DFT results

Q: What does HSE06-D3(BJ)//r2SCAN+rVV10 give for the reaction O-TaCl4* + BH3 → O-TaHCl3* + BH2Cl (ligand swap with a co-reactant; following O-H* + TaCl5 → O-TaCl4* + HCl; the grafted Ta is bonded to one O and one OH of the surface) on α-cristobalite SiO2(101) with 4.9 single silanols per nm² (1.63 nm² cell) (remark: not checked against measurements)?
A: The E_ads before reaction (negative = bound) is -0.93 eV, the energy of reaction between isolated reactants and isolated products is 0.37 eV, the reaction energy ΔE, separated reactants → separated products, at the most favorable site found is 0.24 eV, the reaction energy ΔE, separated reactants → adsorbed products (before desorption) is -0.34 eV and the desorption energy of the volatile product is 0.71 eV.

Q: What does HSE06-D3(BJ)//r2SCAN+rVV10 give for the etch step F2(g) → F (on a further Si and a further Si) + F (on a further Si), with the surface's Si-Si parted (the first reaction of F2 near the Si-Si back bond of (*Si)SiF3; once the site has reacted with 2 F2; Ge in place of one of the site's Si neighbours) on Si(100)-(2×1), with one F on each dimer atom (1.18 nm² cell) (remark: not checked against measurements)?
A: The E_ads before reaction (negative = bound) is -0.05 eV.

Task: estimate the rev-vdW-DF2//r2SCAN+rVV10 result for the reaction GeCl2(g) → GeCl2* (addition to dangling bonds; the Ge atom bridges the two sites) at neighbouring atoms of two dimers in one row (bare Ge and bare Ge) on bare Ge(001)-2×1 surface (2.56 nm² cell) (remark: not checked against measurements; one of the step's bonds has already formed).
Answer: E_ads before reaction (negative = bound) -0.80 eV

Task: estimate the RPBE//r2SCAN+rVV10 result for the reaction SiH2Cl2(g) → SiHCl2* + H* (dissociative adsorption) at the two atoms of one dimer (bare Si and bare Si) on clean Si0.5Ge0.5(001)-2×1 (2.46 nm² cell) (remark: not checked against measurements; one random arrangement of the alloy).
Answer: E_ads before reaction (negative = bound) 0.12 eV and energy of reaction, from isolated reactants to product -1.56 eV